Computed values

[LAK with a full core hole on r2SCAN geometries] a-In–Ga–Zn–O with cation ratio In:Ga:Zn = 5:1:3, O atom (neighbours Zn at 1.98 Å (which has 6 O), In at 2.07 Å (6 O), In at 2.11 Å (6 O)), defect-free quenched configuration #1, spectral broadening 1 eV, measured ZnO peak used as the energy calibration standard (remark: such values missed their lab check; a learned potential made the glass): O K-edge XANES onset energy at σ = 0.25 Mb = 531.16 eV, O K-edge XAS centroid (528–548 eV) = 538.16 eV, E_peak (O K-edge XAS, peak 1 of 4) = 532.9 eV, energy of the 2nd of 4 maxima in the oxygen K-edge X-ray absorption spectrum = 536.0 eV, oxygen K-edge NEXAFS peak position (3rd peak out of 4) = 538.0 eV, energy of the 4th of 4 peaks in the oxygen K-edge X-ray absorption spectrum = 541.7 eV
[LAK with a full core hole on r2SCAN geometries] a-In–Ga–Zn–O with cation ratio In:Ga:Zn = 1:2:1, O atom (neighbours Ga at 1.82 Å (which has 4 O), Zn at 2.01 Å (5 O), In at 2.10 Å (6 O)), defect-free quenched configuration #3, spectral broadening 1 eV, measured ZnO peak used as the energy calibration standard (remark: such values missed their lab check; a learned potential made the glass): O K-edge XANES onset energy at σ = 0.25 Mb = 531.89 eV, O K-edge XAS centroid (528–548 eV) = 538.58 eV, E_peak (O K-edge XAS, peak 1 of 3) = 533.3 eV, energy of the 2nd of 3 maxima in the oxygen K-edge X-ray absorption spectrum = 536.0 eV, oxygen K-edge NEXAFS peak position (3rd peak out of 3) = 538.2 eV
[r2SCAN with a full core hole] a-In–Ga–Zn–O with cation ratio In:Ga:Zn = 2:2:1, O atom (neighbours Ga at 1.84 Å (which has 4 O), In at 2.17 Å (6 O), In at 2.22 Å (6 O)), defect-free quenched configuration #3, spectral broadening 1 eV, measured ZnO peak used as the energy calibration standard (remark: such values missed their lab check; a learned potential made the glass): O K-edge XANES onset energy at σ = 0.25 Mb = 531.74 eV, O K-edge XAS centroid (528–548 eV) = 538.05 eV, E_peak (O K-edge XAS, peak 1 of 2) = 533.5 eV, energy of the 2nd of 2 maxima in the oxygen K-edge X-ray absorption spectrum = 536.8 eV
[LAK with a full core hole on r2SCAN geometries] amorphous InGaZnO4 (cooled at 270 K/ps), O atom (neighbours In at 2.05 Å (which has 5 O), In at 2.08 Å (5 O), Zn at 2.14 Å (5 O)), defect-free, quenched sample 4, 1 eV broadening, energy scale calibrated to ZnO's measured peak (remark: such values missed their lab check; a learned potential made the glass): O K-edge XANES onset energy at σ = 0.25 Mb = 530.57 eV, O K-edge XAS centroid (528–548 eV) = 537.95 eV, E_peak (O K-edge XAS, peak 1 of 3) = 532.8 eV, energy of the 2nd of 3 maxima in the oxygen K-edge X-ray absorption spectrum = 536.1 eV, oxygen K-edge NEXAFS peak position (3rd peak out of 3) = 538.1 eV
[r2SCAN with half a core hole] a-In–Ga–Zn–O with cation ratio In:Ga:Zn = 4:1:1, O atom (neighbours Ga at 1.92 Å (which has 4 O), Ga at 1.96 Å (5 O), Zn at 1.99 Å (4 O), In at 2.27 Å (6 O)), defect-free quenched configuration #4, spectral broadening 1 eV, measured ZnO peak used as the energy calibration standard (remark: such values missed their lab check; a learned potential made the glass): O K-edge XANES onset energy at σ = 0.25 Mb = 532.81 eV, O K-edge XAS centroid (528–548 eV) = 539.00 eV, energy of the sole O K-edge XANES peak = 537.7 eV
[r2SCAN with half a core hole] a-In–Ga–Zn–O with cation ratio In:Ga:Zn = 4:2:3, O atom (neighbours Ga at 1.90 Å (which has 5 O), Ga at 1.93 Å (5 O), Zn at 1.95 Å (4 O), In at 2.28 Å (6 O)), defect-free quenched configuration #1, spectral broadening 1 eV, measured ZnO peak used as the energy calibration standard (remark: such values missed their lab check; a learned potential made the glass): O K-edge XANES onset energy at σ = 0.25 Mb = 532.88 eV, O K-edge XAS centroid (528–548 eV) = 539.19 eV, E_peak (O K-edge XAS, peak 1 of 2) = 534.9 eV, energy of the 2nd of 2 maxima in the oxygen K-edge X-ray absorption spectrum = 539.1 eV
[LAK with a full core hole on r2SCAN geometries] Ga2O3 in the amorphous state, O atom (of a hydroxyl; neighbours Ga at 1.87 Å (which has 4 O), Ga at 1.95 Å (5 O); H at 1.002 Å; 1.0 Å from the defect) at interstitial H (charge +1; as a hydroxyl; nearest metals Ga at 2.4 Å, Ga at 2.4 Å, Ga at 2.7 Å, Ga at 2.7 Å and Ga at 2.7 Å), broadening width 1 eV, energies corrected to reproduce the experimental peak in ZnO (remark: such values missed their lab check; a learned potential made the glass): O K-edge XANES onset energy at σ = 0.25 Mb = 534.08 eV, O K-edge XAS centroid (528–548 eV) = 539.84 eV, E_peak (O K-edge XAS, peak 1 of 3) = 537.5 eV, energy of the 2nd of 3 maxima in the oxygen K-edge X-ray absorption spectrum = 540.0 eV, oxygen K-edge NEXAFS peak position (3rd peak out of 3) = 544.7 eV
[LAK with a full core hole on r2SCAN geometries] amorphous In-Ga-Zn oxide (In:Ga:Zn = 3:1:2), O atom (neighbours Zn at 1.97 Å (which has 4 O), Zn at 2.02 Å (4 O), In at 2.08 Å (5 O), Zn at 2.10 Å (5 O); 2.47 Å from the defect) at an O vacancy (charge +2; the missing O was bonded to 2 In and 2 Zn; nearest metals Zn at 2.1 Å, In at 2.4 Å, In at 2.5 Å, Zn at 2.5 Å and In at 3.2 Å), 1 eV broadening, energy scale calibrated to ZnO's measured peak (remark: such values missed their lab check; a learned potential made the glass): O K-edge XANES onset energy at σ = 0.25 Mb = 531.42 eV, O K-edge XAS centroid (528–548 eV) = 538.68 eV, E_peak (O K-edge XAS, peak 1 of 3) = 533.8 eV, energy of the 2nd of 3 maxima in the oxygen K-edge X-ray absorption spectrum = 538.1 eV, oxygen K-edge NEXAFS peak position (3rd peak out of 3) = 544.6 eV